DFT results

With EAM (force field), we obtain for AgNi3 in Pm-3m a shear modulus (Hill average) of 36.93 GPa, a Young's modulus (Hill average) of 100.7 GPa, an elastic constant C11 of 148.1 GPa, an elastic constant C12 of 109.5 GPa, an elastic constant C44 of 56.87 GPa and a Poisson's ratio (Hill average) of 0.363.

With MACE-MPA-0 (machine-learned potential), we obtain for Sc4NiPd2Zn in R-3m a shear modulus (Hill average) of 35.40 GPa, a Young's modulus (Hill average) of 93.76 GPa, an elastic constant C11 of 138.3 GPa, an elastic constant C12 of 68.39 GPa, an elastic constant C13 of 60.84 GPa and an elastic constant C33 of 143.9 GPa.

Calculations on Sr2Ni3ZnGa4 in P-4m2 with PET-OMat-S (machine-learned potential) yield a shear modulus (Hill average) of 19.77 GPa, a Young's modulus (Hill average) of 54.21 GPa, an elastic constant C11 of 116.0 GPa, an elastic constant C12 of 29.32 GPa, an elastic constant C13 of 63.96 GPa and an elastic constant C33 of 84.91 GPa.

Calculations on Co3Mo4Rh8Ru in Cm with MACE-MPA-0 (machine-learned potential) yield a shear modulus (Hill average) of 141.6 GPa, a Young's modulus (Hill average) of 364.1 GPa, a Poisson's ratio (Hill average) of 0.286, a longitudinal speed of sound in a polycrystal of 6.494 km/s, a transverse speed of sound in a polycrystal of 3.556 km/s and an elastic Debye temperature of 492.6 K.

With PET-OMAD-S (machine-learned potential), we obtain for PbPd5Sn in P4/mmm a shear modulus (Hill average) of 47.29 GPa, a Young's modulus (Hill average) of 127.3 GPa, an elastic constant C11 of 180.9 GPa, an elastic constant C12 of 111.2 GPa, an elastic constant C13 of 119.1 GPa and an elastic constant C33 of 177.8 GPa.

With PET-OMat-S (machine-learned potential), we obtain for Co5NiSn6 in Cmmm a shear modulus (Hill average) of 12.46 GPa, a Young's modulus (Hill average) of 36.05 GPa, a Poisson's ratio (Hill average) of 0.446, a longitudinal speed of sound in a polycrystal of 3.699 km/s, a transverse speed of sound in a polycrystal of 1.153 km/s and an elastic Debye temperature of 156.1 K.

Calculations on Ta5Nb3 in Im-3m with PET-OMat-S (machine-learned potential) yield a shear modulus (Hill average) of 23.73 GPa, a Young's modulus (Hill average) of 68.17 GPa, an elastic constant C11 of 225.1 GPa, an elastic constant C12 of 155.6 GPa, an elastic constant C44 of 18.30 GPa and a Poisson's ratio (Hill average) of 0.436.

Calculations on MgO5Sr4 in I4/m with MACE-MPA-0 (machine-learned potential) yield a shear modulus (Hill average) of 58.10 GPa, a Young's modulus (Hill average) of 142.2 GPa, an elastic constant C11 of 164.7 GPa, an elastic constant C12 of 52.35 GPa, an elastic constant C13 of 42.23 GPa and an elastic constant C33 of 169.7 GPa.

With SevenNet-l3i5 (machine-learned potential), we obtain for CuLa in P6_3/mmc (remark: doubtful: it relaxed to a cell whose proportions differ from the given one's by over 8%) a shear modulus (Hill average) of 11.77 GPa, a Young's modulus (Hill average) of 32.48 GPa, an elastic constant C11 of 65.99 GPa, an elastic constant C12 of 44.51 GPa, an elastic constant C13 of 32.63 GPa and an elastic constant C33 of 59.30 GPa.

With PET-OMat-S (machine-learned potential), we obtain for ordered PbS0.25Se0.75 in Cmmm a shear modulus (Hill average) of 23.53 GPa, a Young's modulus (Hill average) of 60.39 GPa, a Poisson's ratio (Hill average) of 0.283, a longitudinal speed of sound in a polycrystal of 3.161 km/s, a transverse speed of sound in a polycrystal of 1.739 km/s and an elastic Debye temperature of 187.2 K.

With PET-OMat-S (machine-learned potential), we obtain for InPd8 in I4/mmm a shear modulus (Hill average) of 38.04 GPa, a Young's modulus (Hill average) of 105.0 GPa, an elastic constant C11 of 223.9 GPa, an elastic constant C12 of 86.16 GPa, an elastic constant C13 of 131.3 GPa and an elastic constant C33 of 170.2 GPa.

With MACE-MPA-0 (machine-learned potential), we obtain for O4Rb4Ru in C2/m a shear modulus (Hill average) of 12.87 GPa, a Young's modulus (Hill average) of 33.09 GPa, a Poisson's ratio (Hill average) of 0.285, a longitudinal speed of sound in a polycrystal of 3.201 km/s, a transverse speed of sound in a polycrystal of 1.755 km/s and an elastic Debye temperature of 206.7 K.

Calculations on LuRbTe2 in P6_3/mmc with MACE-MPA-0 (machine-learned potential) yield a shear modulus (Hill average) of 14.86 GPa, a Young's modulus (Hill average) of 37.73 GPa, an elastic constant C11 of 45.31 GPa, an elastic constant C12 of 16.22 GPa, an elastic constant C13 of 17.58 GPa and an elastic constant C33 of 52.66 GPa.

With PET-MAD-S 1.6+D3(BJ) (machine-learned potential), we obtain for Rb3KCu2As2 in Pm a shear modulus (Hill average) of 10.47 GPa, a Young's modulus (Hill average) of 27.39 GPa, a Poisson's ratio (Hill average) of 0.308, a longitudinal speed of sound in a polycrystal of 3.050 km/s, a transverse speed of sound in a polycrystal of 1.605 km/s and an elastic Debye temperature of 173.4 K.

With MACE-MPA-0 (machine-learned potential), we obtain for AgAuZn2 in Fm-3m a shear modulus (Hill average) of 18.63 GPa, a Young's modulus (Hill average) of 52.69 GPa, an elastic constant C11 of 107.5 GPa, an elastic constant C12 of 100.1 GPa, an elastic constant C44 of 45.77 GPa and a Poisson's ratio (Hill average) of 0.414.

Calculations on AlGeS3 in P-31m (on the lattice of InGeS3) with rev-vdW-DF2 (remark: doubtful: a control may not isolate what it is meant to, or may not be quite as described) yield a shear modulus (Hill average) of 14.78 GPa, a Young's modulus (Hill average) of 35.33 GPa, an elastic constant C11 of 100.4 GPa, an elastic constant C12 of 24.61 GPa, an elastic constant C13 of -0.49 GPa and an elastic constant C33 of 11.72 GPa.

Calculations on CaCl6RbSb in P312 with r2SCAN meta-GGA yield a shear modulus (Hill average) of 5.19 GPa, a Young's modulus (Hill average) of 13.87 GPa, an elastic constant C11 of 28.96 GPa, an elastic constant C12 of 18.20 GPa and an elastic constant C13 of 10.39 GPa.

With PET-OMAD-S (machine-learned potential), we obtain for Mg6Pd8BiAs in P2/m a shear modulus (Hill average) of 25.47 GPa, a Young's modulus (Hill average) of 70.69 GPa, a Poisson's ratio (Hill average) of 0.388, a longitudinal speed of sound in a polycrystal of 4.100 km/s, a transverse speed of sound in a polycrystal of 1.756 km/s and an elastic Debye temperature of 234.0 K.

With PET-OMat-S (machine-learned potential), we obtain for Co5AlCu in I4mm a shear modulus (Hill average) of 65.27 GPa, a Young's modulus (Hill average) of 173.7 GPa, an elastic constant C11 of 262.2 GPa, an elastic constant C12 of 84.92 GPa, an elastic constant C13 of 164.8 GPa and an elastic constant C33 of 185.2 GPa.

With PET-OMAD-S (machine-learned potential), we obtain for In3B2As5 in Imm2 a shear modulus (Hill average) of 38.56 GPa, a Young's modulus (Hill average) of 98.54 GPa, a Poisson's ratio (Hill average) of 0.278, a Vickers hardness (empirical estimate) of 5.822 GPa, a longitudinal speed of sound in a polycrystal of 4.671 km/s and a transverse speed of sound in a polycrystal of 2.591 km/s.

With PET-OMat-S (machine-learned potential), we obtain for Al7Ti in Fm-3m a shear modulus (Hill average) of 40.86 GPa, a Young's modulus (Hill average) of 106.8 GPa, an elastic constant C11 of 140.1 GPa, an elastic constant C12 of 67.93 GPa, an elastic constant C44 of 44.40 GPa and a Poisson's ratio (Hill average) of 0.306.

With r2SCAN+D3(BJ), we obtain for BCl3 in P6_3/m (at 8 GPa) a shear modulus (Hill average) of 24.43 GPa, a Young's modulus (Hill average) of 63.16 GPa, an elastic constant C11 of 102.8 GPa, an elastic constant C12 of 30.75 GPa and an elastic constant C13 of 28.51 GPa.

With PBEsol+D3(BJ), we obtain for KLiSbTl in R3m a shear modulus (Hill average) of 11.12 GPa, a Young's modulus (Hill average) of 28.63 GPa, an elastic constant C11 of 45.53 GPa, an elastic constant C12 of 19.02 GPa, an elastic constant C13 of 16.60 GPa and an elastic constant C33 of 22.23 GPa.

With SevenNet-0 (machine-learned potential), we obtain for CuNi5 in P-6m2 a shear modulus (Hill average) of 68.80 GPa, a Young's modulus (Hill average) of 184.2 GPa, an elastic constant C11 of 297.4 GPa, an elastic constant C12 of 160.7 GPa, an elastic constant C13 of 118.5 GPa and an elastic constant C33 of 323.3 GPa.

Calculations on B2Ir in Pmmn with PET-OMat-S (machine-learned potential) yield a shear modulus (Hill average) of 66.50 GPa, a Young's modulus (Hill average) of 184.1 GPa, a Poisson's ratio (Hill average) of 0.384, a longitudinal speed of sound in a polycrystal of 5.339 km/s, a transverse speed of sound in a polycrystal of 2.316 km/s and an elastic Debye temperature of 367.1 K.

Calculations on B2S3 in P3_121 with MACE-MPA-0+D3(BJ) (machine-learned potential) yield a shear modulus (Hill average) of 19.43 GPa, a Young's modulus (Hill average) of 47.85 GPa, an elastic constant C11 of 59.28 GPa, an elastic constant C12 of 16.73 GPa, an elastic constant C13 of 17.30 GPa and an elastic constant C33 of 47.20 GPa.

With SevenNet-l3i5 (machine-learned potential), we obtain for BiCaFSe2 in P4/nmm a shear modulus (Hill average) of 17.33 GPa, a Young's modulus (Hill average) of 46.18 GPa, an elastic constant C11 of 85.36 GPa, an elastic constant C12 of 47.87 GPa, an elastic constant C13 of 25.64 GPa and an elastic constant C33 of 59.46 GPa.

With PET-MAD-S 1.6 (machine-learned potential), we obtain for C5Si4Ta in P3m1 (remark: doubtful: the cell is unstable against strain in DFT) a shear modulus (Hill average) of 142.7 GPa, a Young's modulus (Hill average) of 348.3 GPa, an elastic constant C11 of 428.4 GPa, an elastic constant C12 of 94.23 GPa, an elastic constant C13 of 84.50 GPa and an elastic constant C33 of 484.9 GPa.

Calculations on Al2C2CrV3 in P3m1 with PET-OMat-S (machine-learned potential) yield a shear modulus (Hill average) of 125.4 GPa, a Young's modulus (Hill average) of 299.7 GPa, an elastic constant C11 of 326.9 GPa, an elastic constant C12 of 74.92 GPa, an elastic constant C13 of 90.79 GPa and an elastic constant C33 of 305.6 GPa.

Calculations on CdCl6CsIn in P312 with r2SCAN meta-GGA yield a shear modulus (Hill average) of 6.26 GPa, a Young's modulus (Hill average) of 16.75 GPa, an elastic constant C11 of 32.07 GPa, an elastic constant C12 of 16.54 GPa and an elastic constant C13 of 11.95 GPa.

Calculations on Al9CoNbRu in R3 with PET-OMat-S (machine-learned potential) yield a shear modulus (Hill average) of 55.22 GPa, a Young's modulus (Hill average) of 142.9 GPa, an elastic constant C11 of 165.5 GPa, an elastic constant C12 of 91.17 GPa, an elastic constant C13 of 76.08 GPa and an elastic constant C33 of 231.2 GPa.

With PET-OMat-S (machine-learned potential), we obtain for MgO6PbTiZn in R3 a shear modulus (Hill average) of 57.03 GPa, a Young's modulus (Hill average) of 150.4 GPa, an elastic constant C11 of 240.2 GPa, an elastic constant C12 of 111.9 GPa, an elastic constant C13 of 86.81 GPa and an elastic constant C33 of 203.8 GPa.